- LaPtNiSi₂ (I4mm): LDA energy of formation -0.90 eV per atom
- RbK₂Mn₂O₄ (Cmcm): PBE+U lattice constant a 6.341 Å, lattice constant b 9.936 Å, lattice constant c 10.95 Å
- wurtzite AlAs, +0.75% [11̄00] uniaxial strain: GGA-PBE lowest optical phonon at the zone centre (negative if imaginary) 70.49 cm⁻¹
- orthorhombic SiS₂ (Ibam): PBE+D2 mean electron mass 0.91 electron masses
- TaVN₂ (Amm2), (001) biaxial strain, ε∥ = +1.6%, ε⊥ = 0: GGA-PBE (remark: doubtful) density of states within about 0.2 eV of the Fermi level 0.102 states/eV per atom
- Ir₄CoCu₄Al₇ (Cmm2): MACE-MPA-0 (machine-learned potential) lowest optical phonon at the zone centre (negative if imaginary) 46.45 cm⁻¹
- Cd₂ZnTe₃ (Cc): GGA-PBEsol energy of formation -0.38 eV per atom
- In₃P₂As (Cm): HSE06@PBE theoretical smallest direct gap 0.918 eV
- W₃ZrS₄Se₄ (P6̄m2), +2.4% isotropic strain within the (0001) plane: PBE+D3(BJ) density of states within about 0.4 eV of the Fermi level 0.182 states/eV per atom, energy relative to the unstrained cell 12.88 meV/atom, mean in-plane stress, positive in tension 4.423 GPa
- Sr₂HfTiO₆ (Pmm2): MACE-MPA-0 (machine-learned potential) lowest optical phonon at the zone centre (negative if imaginary) -159.9 cm⁻¹
- AsSbSTe₂, ultrathin sheet: HSEsol ionization potential 5.05 eV
- Ge₃HfO₈ (Immm), +1.5% uniaxial deformation along [010], cell otherwise fixed: GGA-PBEsol mean electron mass 0.26 electron masses